Computed values

[DFT (LDA)] LiNbO3-type zinc metastannate (R3c, #161), +4.5% [1-100] uniaxial strain, lateral dimensions fixed: strain energy = 21.21 meV per atom, stress along the uniaxial loading direction (positive for tension) = 13.51 GPa
[HISS+SOC] CoPdO₂ (palladium cobaltate) (R-3m, #166), in the unit cell of RhPdO₂: mean density of states in a window of roughly ±0.2 eV centred on EF = 0.083 states/eV per atom
[DFT-r2SCAN] TiNiCo₅ (P4/mmm, #123) (remark: doubtful): minimum optical phonon frequency ω_min at the Γ point (imaginary modes negative) = 120.8 cm-1
[PBEsol+D3(BJ)] cubic perovskite cesium magnesium chloride (remark: without LO-TO splitting): highest Γ-point phonon frequency = 280 cm-1